Computed values

formula, case, method, remark, result
"one Cu atom on a free-standing 1H-WSe2 sheet with a WSe3 vacancy complex cut from the top side, three Se neighbours of the missing W being absent", -, r2SCAN+rVV10, not checked against measurements; leaving the opening costs more, "E_b(top→bottom) through the sheet, referenced to the landing site 0.02 eV"
gas-phase dissociative ionization e⁻ + GeH3(NMe2) → GeH3⁺ + NMe2 + 2 e⁻, -, CCSD(T)//ωB97X-D3(BJ), not checked against measurements, reaction threshold energy from thermochemistry at 0 K 11.06 eV
amorphous HfO2 with 6.7 OH per nm², "reaction O-H* + HfI4 → O-HfI3* + HI at a full inhibitor layer of (dimethylamino)trimethylsilane (bound by SiMe3(NMe2) + H* → SiC3H9* + C2H7N; 2.5 per nm²), less one molecule per cell,, 1.19 nm² cell", HSE06-D3(BJ)//r2SCAN+rVV10, not checked against measurements; one patch of a glass that a learned potential made, "ΔE_rxn (separated reactants → adsorbed products) -2.59 eV; ΔE, separated reactants → separated products -1.97 eV"
amorphous InGaZnO_x (In/Ga/Zn molar ratio 1/2/1), "O atom (neighbours Ga at 1.84 Å (which has 4 O), Ga at 1.85 Å (4 O), Zn at 1.99 Å (4 O)), defect-free quenched configuration #1", r2SCAN ΔSCF, not checked against measurements; a learned potential made the glass, O 1s core-level binding energy shift relative to the O average in the defect-free film 0.23 eV
HfBr3⁺ + Br dissociation pathway of isolated HfBr4⁺, -, ωB97M-V//ωB97X-D3(BJ), not checked against measurements, 0 K dissociation energy 1.59 eV
formation of Mo(CH3NCH2)(N(CH3)2)3* and H* from Mo(N(CH3)2)4* on the (110) surface of Mo with Si preadsorbed at an areal density of 11.4 nm⁻², slab area 1.75 × 10⁻¹⁴ cm² per cell, rev-vdW-DF2, -, "length of the breaking C-H bond in the transition state 1.53 Å; rigid-slab imaginary frequency at the first-order saddle point, given as a positive number 610 cm⁻¹; net Bader charge of the adsorbate at the transition state 0.30 e; ZPE(TS) − ZPE(reactant state) -0.16 eV"
(2×1)-reconstructed Ge(100) carrying one Cl on every dimer atom, "etch step (*Ge)GeCl3 + H(g) → *Ge• + GeHCl3(g) (H• breaking the last Ge-Ge back bond; once the site has reacted with 2 Cl2), periodic surface cell, 1.28 nm² in area", r2SCAN+rVV10, includes the strain of a crowded layer, "ΔE_ZPE for the barrier measured from the adsorbed state 0.02 eV; zero-point contribution to the energy of the transition state above the separated reactants 0.05 eV; zero-point energy contribution to the adsorption energy prior to reaction 0.03 eV; zero-point vibrational energy correction to the overall reaction energy, separated reactants to separated products 0.20 eV"
"scandium and tantalum co-doped Hf0.5Zr0.5O2, monoclinic P21/c polymorph, 12.5% and 12.5% of cation sites respectively", "fully relaxed Hf12Zr12Sc4Ta4O64 supercell, one special quasi-random structure", HSE06 on r2SCAN+rVV10 geometries, not checked against measurements, computed energy gap (counting any defect levels) 4.98 eV